Calculated properties

## aluminum nitride (AlN), N_i-B_Al pair, charge +3, Cs symmetry, local vibrational mode: the 4th highest of 5
r2SCAN meta-GGA results
remark: the structure may be metastable in r2SCAN
harmonic ¹⁴N → ¹⁵N isotope shift for the defect N atom: -3.7 cm^-1
Δω_harm (¹¹B→¹⁰B at defect B): 17.6 cm^-1